{"formula": "scheelite LuVO4", "observed": "LuVO4 (I41/amd): band gap 3.8 eV (single crystal)", "xc": "HSE06", "calculated least direct gap [eV]": 4.18}
{"formula": "orthorhombic Ag2Se", "sg": "P212121", "xc": "r²SCAN", "magnetic moment [μB per atom]": 0.00}
{"formula": "monoclinic ScGaO3", "sg": "C2/m", "case": "temperature: 300", "xc": "Boltzmann equation in r2SCAN", "mean lattice thermal conductivity in r2SCAN at 300 K [W/(m K)]": 22.47, "lattice thermal conductivity in its worst direction at 300 K by the Boltzmann equation in r2SCAN [W/(m K)]": 16.17, "ratio of the best direction's lattice thermal conductivity to the worst's at 300 K by the Boltzmann equation in r2SCAN": 2.03, "mean width of the phonons, as a share of their frequency, in r2SCAN at 300 K [%]": 1.0, "share of the lattice thermal conductivity that is tunnelling between modes at 300 K by the Boltzmann equation in r2SCAN [%]": 1.31}
{"formula": "AlGeSe3", "sg": "P-31m", "xc": "optB86b-vdW", "magnetic moment [μB per atom]": 0.00}
{"formula": "MgZnSeS", "sg": "P3m1", "xc": "HSE06", "calculated band gap [eV]": 3.05}
{"formula": "tetragonal GaSiO3", "sg": "I41/a", "xc": "r²SCAN", "calculated band gap [eV]": 3.75}
{"formula": "MgPd2Si", "sg": "Fm-3m", "xc": "r²SCAN", "redness a* less yellowness b*": 1.4}
{"formula": "I-Cu2WS4", "sg": "I-42m", "xc": "full matrix elements in PBEsol, on HSE06's bands", "electron mobility from full matrix elements [cm²/(V s)]": 42}
{"formula": "orthorhombic SrGd2O4", "sg": "Pnma", "case": "(001) facet", "xc": "r²SCAN", "surface energy [J/m²]": 0.90}
{"formula": "chalcopyrite LiGaTe2", "sg": "I-42d", "case": "(101) surface", "xc": "r2SCAN+rVV10", "surface energy [J/m²]": 0.47}
{"formula": "monoclinic YGaTe2", "sg": "P21/m", "xc": "r²SCAN", "electronic permittivity by r2SCAN": 15.95}
{"formula": "Ti3Au4", "sg": "I4/mmm", "xc": "r²SCAN", "volume [Å³ per atom]": 16.8}
{"formula": "orthorhombic In2Ga3As3S3", "sg": "Pmm2", "xc": "r2SCAN+rVV10", "largest acousto-optic figure of merit for longitudinal sound [10⁻¹⁵ s³/kg]": 24.58, "largest Brillouin figure n⁷p²/ρv [10⁻⁹ m² s/kg]": 321, "change of the mean refractive index with pressure [10⁻³ per GPa]": -1.35, "largest stress-optic coefficient [per TPa]": 36.39}
{"formula": "tetragonal MgCdTe2", "sg": "P-4m2", "xc": "HSEsol", "static dielectric constant": 8.5}
{"formula": "monoclinic OsSbSe", "sg": "P21/c", "case": "(100) facet", "xc": "r2SCAN+rVV10", "surface energy [J/m²]": 1.57}
{"formula": "orthorhombic CaTaO2N", "sg": "Pmc21", "xc": "HSE06", "volume [Å³ per atom]": 12.3}
{"formula": "trigonal Li2MnTi3O8", "sg": "P31c", "xc": "r2SCAN+U, with HSE06's ε∞", "highest vibration at Γ, with the longitudinal shift [cm⁻¹]": 796, "largest principal refractive index": 2.15}
{"formula": "wurtzite InBi", "xc": "HSE06+D3", "calculated band gap [eV]": 0.00}
{"formula": "tetragonal Zr4AlGe7", "sg": "I-4m2", "xc": "r²SCAN", "volume [Å³ per atom]": 18.1}
{"formula": "tetragonal MnPt5", "sg": "P4/mmm", "xc": "r²SCAN", "largest atomic moment [μB]": 4.09, "magnetisation [T]": 0.00, "size of the spin polarisation at Fermi level [%]": 0.00, "lead of parallel spins over the best other order [meV per magnetic atom]": -21}
{"formula": "LaRuSbO6", "sg": "P312", "case": "bands: r2scan", "xc": "r²SCAN", "width W of the frontier d bands [eV]": 1.04, "strongest hopping in the frontier d bands [eV]": 0.113, "spread of the frontier d orbitals' levels [eV]": 0.10}
{"formula": "orthorhombic SrCaSn", "sg": "Pnma", "case": "temperature: 300, bands: hse06, carriers: electrons, doping: 19", "xc": "AMSET without the carriers' screening of phonons (r2SCAN's bands fitted to HSE06's, with spin-orbit coupling)", "Seebeck coefficient with 10¹⁹ electrons per cm³ at 300 K by AMSET [μV/K]": -177, "peak power factor with electrons at 300 K by AMSET [μW/(cm K²)]": 7.4, "peak power factor with electrons at 300 K by AMSET along the best axis [μW/(cm K²)]": 14.1, "ratio of the best axis's peak power factor with electrons at 300 K by AMSET to the worst axis's at that doping": 5.4, "peak figure of merit with electrons at 300 K for an assumed lattice": 0.17}
{"formula": "polar Dion–Jacobson phase CsNdNb2O7", "xc": "r²SCAN", "bulk modulus [GPa]": 75}
{"formula": "orthorhombic Hf4GaC2", "sg": "Cmcm", "xc": "PBEsol", "phonon-limited resistivity at 300 K along the best direction [μΩ cm]": 20.91, "ratio of the highest to the lowest resistivity by direction": 2.57, "phonon-limited resistivity at 77 K by Ziman's formula [μΩ cm]": 4.53, "rise of the phonon-limited resistivity with temperature at 300 K [% per K]": 0.402, "Drude lifetime of the electrons at 300 K [fs]": 11.7, "plasma energy in PBEsol [eV]": 3.63}